[r²SCAN+rVV10] cubic MgGa3O in Pm-3m: density of states within about 0.2 eV of the Fermi level = 0.408 states/eV per atom
[LAK] hexagonal MgAg3B in P6_3/mmc, same cell size and shape as MgRh3B: density of states within about 0.2 eV of the Fermi level = 0.184 states/eV per atom
[SCAN] monoclinic Li2TiCrS4 in P2/m: net moment = 0.50 μB/atom
[PBEsol+SOC] AgCuCl6 in P312: density of states within about 0.2 eV of the Fermi level = 1.042 states/eV per atom